compound & space group & theory & aa component of the lattice thermal conductivity tensor at 300 K (BTE with r2SCAN force constants) [W/(m·K)] & phonon thermal conductivity along b at 300 K from r²SCAN Boltzmann transport calculations [W/(m·K)] & c-axis lattice thermal conductivity at 300 K from the Boltzmann transport equation with r2SCAN [W/(m·K)] & κ-weighted median phonon MFP (r2SCAN, BTE, 300 K) [nm] & r2SCAN-BTE orientationally averaged lattice thermal conductivity at 300 K in the isotopically pure limit [W/(m·K)] & relative weight of four-phonon processes in the scattering of heat-conducting phonons at 300 K (r2SCAN Boltzmann transport) [%] \\
\hline
CdAlSbS & R3m & r²SCAN+rVV10 & 10.48 & 10.48 & 8.73 & 99.2 & 10.12 & 18.1 \\
γ-Mg$_{2}$GeO$_{4}$ & - & r2SCAN & 34.30 & 34.30 & 34.30 & 116.7 & 35.82 & 2.4 \\